Simulation summary

formula	system	method	remark	result
a-InGaZnO4 at a low density of 5.53 g/cm³	O atom (bonded to 2 In and 1 Zn; 3.48 Å from the defect) at interstitial H (charge +1; as a hydroxyl; nearest metals Zn at 2.4 Å, In at 2.6 Å, In at 2.7 Å, Ga at 2.9 Å and In at 3.4 Å)	DFT-r2SCAN	such values missed their lab check; a learned potential made the glass; includes a lasting rearrangement of the glass	quadrupole coupling C_Q of ¹⁷O 5.33 MHz; field-gradient asymmetry η 0.32
amorphous phase of In-Ga-Zn-O with 4:2:3 cation stoichiometry	O atom (bonded to 2 In and 1 Ga; 2.96 Å from the defect) at an O vacancy holding one H (charge -1; as H on metal; the missing O was bonded to 1 In, 1 Ga and 1 Zn; nearest metals Zn at 1.8 Å, In at 1.8 Å, In at 2.8 Å, In at 2.9 Å and Ga at 3.1 Å)	LAK on r2SCAN geometries	such values missed their lab check; a learned potential made the glass; metals trap two of the electrons, and in HSE06 such forms are almost never as stable as charge +1	quadrupole coupling C_Q of ¹⁷O 5.15 MHz
amorphous In-Zn-O with In:Zn = 1:3	O atom (bonded to 3 In and 1 Zn; 3.65 Å from the defect) at an O vacancy (charge 0; the missing O was bonded to 1 In and 3 Zn; nearest metals Zn at 1.8 Å, Zn at 1.8 Å, Zn at 1.8 Å, In at 2.2 Å and Zn at 3.1 Å)	LAK on r2SCAN geometries	such values missed their lab check; a learned potential made the glass; includes a lasting rearrangement of the glass	quadrupole coupling C_Q of ¹⁷O -1.75 MHz
amorphous In-Zn-O with In:Zn = 2:1	O atom (bonded to 4 In at 2.14 to 2.22 Å), non-defective cell, melt-quench realization 1	DFT-r2SCAN	such values missed their lab check; a learned potential made the glass	quadrupole coupling C_Q of ¹⁷O 2.53 MHz; field-gradient asymmetry η 0.38
amorphous phase of In-Ga-Zn-O with 2:1:1 cation stoichiometry	O atom (bonded to 2 Ga and 2 Zn; 2.91 Å from the defect) at an O vacancy holding one H (charge +1; as H on metal; the missing O was bonded to 2 In and 2 Zn; nearest metals Zn at 1.8 Å, Zn at 2.0 Å, In at 2.3 Å, In at 2.6 Å and Ga at 3.4 Å)	HSE06 on r2SCAN geometries	such values missed their lab check; a learned potential made the glass	quadrupole coupling C_Q of ¹⁷O 1.80 MHz
amorphous In-Zn-O with In:Zn = 1:2	O atom (bonded to 2 In and 3 Zn at 2.07 to 2.60 Å), non-defective cell, melt-quench realization 1	LAK on r2SCAN geometries	such values missed their lab check; a learned potential made the glass	quadrupole coupling C_Q of ¹⁷O -2.54 MHz
amorphous phase of In-Ga-Zn-O with 3:2:1 cation stoichiometry	O atom (bonded to 3 In and 1 Zn; 2.34 Å from the defect) at an O vacancy holding one H (charge -1; as H on metal; the missing O was bonded to 3 In and 1 Ga; nearest metals Ga at 1.6 Å, In at 1.7 Å, In at 2.3 Å, In at 2.5 Å and Ga at 3.7 Å)	LAK on r2SCAN geometries	such values missed their lab check; a learned potential made the glass; it may ionize in a larger cell; metals trap two of the electrons, and in HSE06 such forms are almost never as stable as charge +1; the sign means little, as η is near 1	quadrupole coupling C_Q of ¹⁷O 3.51 MHz
amorphous phase of In-Ga-Zn-O with 1:3:2 cation stoichiometry	O atom (bonded to 1 In, 1 Ga and 1 Zn at 1.83 to 2.19 Å), non-defective cell, melt-quench realization 5	LAK on r2SCAN geometries	such values missed their lab check; a learned potential made the glass	quadrupole coupling C_Q of ¹⁷O 5.42 MHz